Computed values

We ran HSE06 on Cr<sub>6</sub>WSi (Pm-3, #200) and found that its softest optical mode frequency at q = 0 (negative if unstable) is 153.6 1/cm. When AgAu2InSn2 (P-4m2) is calculated with PBEsol, the softest optical mode frequency at q = 0 (negative if unstable) is 37.76 1/cm. When VRuPdSi<sub>3</sub> (Pmm2, #25) is calculated with MACE-MPA-0 (machine-learned potential), the softest optical mode frequency at q = 0 (negative if unstable) is 95.38 1/cm. We ran r²SCAN on Sr<sub>2</sub>ZrNi<sub>3</sub>Sb<sub>4</sub> (P-4m2, #115) and found that its softest optical mode frequency at q = 0 (negative if unstable) is 20.94 1/cm. We ran PBEsol on HfCr<sub>4</sub>Ga<sub>3</sub> (P4/mmm, #123) and found that its softest optical mode frequency at q = 0 (negative if unstable) is 85.53 1/cm. We ran MACE-MPA-0 (machine-learned potential) on Co<sub>2</sub>Pt<sub>2</sub>Rh<sub>3</sub> (R3m, #160) and found that its softest optical mode frequency at q = 0 (negative if unstable) is 46.34 1/cm. When Ti2SnSe6 (P-31m) is calculated with rev-vdW-DF2, the softest optical mode frequency at q = 0 (negative if unstable) is 38.89 1/cm. We ran PBEsol on CoNi<sub>4</sub> (I4/m, #87) and found that its softest optical mode frequency at q = 0 (negative if unstable) is 210.6 1/cm. When Rb3VTe4 (I-43m) is calculated with PET-OMAD-S (machine-learned potential), the softest optical mode frequency at q = 0 (negative if unstable) is 38.35 1/cm. When ordered Rb<sub>2</sub>Zr<sub>0.5</sub>Ti<sub>0.5</sub>P<sub>2</sub> (I222, #23) is calculated with PBEsol, the softest optical mode frequency at q = 0 (negative if unstable) is 49.81 1/cm. We ran PBEsol on KSbF6 (R-3) (on the lattice of KUF6) and found that its softest optical mode frequency at q = 0 (negative if unstable) is 40.04 1/cm. When PdPtAu<sub>7</sub> (P-31m, #162) is calculated with EAM (force field), the softest optical mode frequency at q = 0 (negative if unstable) is 25.64 1/cm. When Mg<sub>2</sub>AgF<sub>5</sub> (Cmcm, #63) is calculated with PET-MAD-S 1.6 (machine-learned potential), the softest optical mode frequency at q = 0 (negative if unstable) is 62.07 1/cm. When AlPt<sub>2</sub>Cu<sub>5</sub> (C2/m, #12) is calculated with PET-OMat-S (machine-learned potential), the softest optical mode frequency at q = 0 (negative if unstable) is 69.75 1/cm. When CsMnCoCl<sub>6</sub> (P312, #149) is calculated with MACE-MPA-0 (machine-learned potential), the softest optical mode frequency at q = 0 (negative if unstable) is 41.65 1/cm. When Lu3S4 (I-43d) is calculated with MACE-MPA-0 (machine-learned potential), the softest optical mode frequency at q = 0 (negative if unstable) is 43.34 1/cm. We ran vdW-DF-C09 on Ag<sub>2</sub>ZnSiTe<sub>4</sub> (I-4, #82) and found that its softest optical mode frequency at q = 0 (negative if unstable) is 22.80 1/cm. We ran MACE-MPA-0 (machine-learned potential) on RbCoO6Cl (P312) and found that its softest optical mode frequency at q = 0 (negative if unstable) is 68.92 1/cm. When InBSb<sub>2</sub> (R3m, #160) is calculated with LDA, the softest optical mode frequency at q = 0 (negative if unstable) is 40.79 1/cm. We ran r²SCAN on C<sub>12</sub>H<sub>30</sub>I<sub>4</sub>N<sub>2</sub> (C2/m, #12) (external pressure of 6 GPa) and found that its softest optical mode frequency at q = 0 (negative if unstable) is -42.49 1/cm, its average high-frequency dielectric constant is 4.020 and its orientationally averaged refractive index in the long-wavelength limit is 2.005. When IrCu<sub>7</sub> (P4/mmm, #123) is calculated with PBEsol, the softest optical mode frequency at q = 0 (negative if unstable) is 110.9 1/cm. When Zr<sub>6</sub>MnSn<sub>2</sub> (P-62m, #189) is calculated with PET-OMat-S (machine-learned potential), the softest optical mode frequency at q = 0 (negative if unstable) is 75.23 1/cm. We ran PBEsol on Cu7Cd (Fm-3m) and found that its softest optical mode frequency at q = 0 (negative if unstable) is 82.79 1/cm. We ran rev-vdW-DF2 on TiPo (P6<sub>3</sub>/mmc, #194) and found that its softest optical mode frequency at q = 0 (negative if unstable) is 69.88 1/cm. When IrAu<sub>5</sub> (C2/m, #12) is calculated with PET-OMat-S (machine-learned potential), the softest optical mode frequency at q = 0 (negative if unstable) is 46.63 1/cm. We ran MACE-MPA-0 (machine-learned potential) on ordered RbKMgSn0.5Si0.5 (Amm2, no. 38) and found that its softest optical mode frequency at q = 0 (negative if unstable) is 34.28 1/cm. We ran PET-MAD-S 1.6 (machine-learned potential) on CuInW<sub>2</sub>S<sub>8</sub> (C2/c, #15) and found that its softest optical mode frequency at q = 0 (negative if unstable) is 50.53 1/cm. We ran PET-OMAD-S (machine-learned potential) on TiGeSi<sub>2</sub>O<sub>8</sub> (P3, #143) and found that its softest optical mode frequency at q = 0 (negative if unstable) is -38.10 1/cm. When Ag<sub>5</sub>Pd<sub>5</sub>Sn<sub>2</sub> (Pmm2, #25) (Pmm2-type order, 58% pairs of dissimilar atoms) is calculated with MACE-MPA-0 (machine-learned potential), the softest optical mode frequency at q = 0 (negative if unstable) is 48.45 1/cm. We ran rVV10 on C<sub>4</sub>H<sub>3</sub>Cl<sub>2</sub>NS (P2<sub>1</sub>/c, #14) (external pressure of 1.5 GPa) and found that its softest optical mode frequency at q = 0 (negative if unstable) is 24.92 1/cm. When Mn<sub>3</sub>Ga (Pmm2, #25) is calculated with HSE06, the softest optical mode frequency at q = 0 (negative if unstable) is 86.63 1/cm. When Zr3Cr2C2N3 (R3m) is calculated with MACE-MPA-0 (machine-learned potential), the softest optical mode frequency at q = 0 (negative if unstable) is -83.09 1/cm.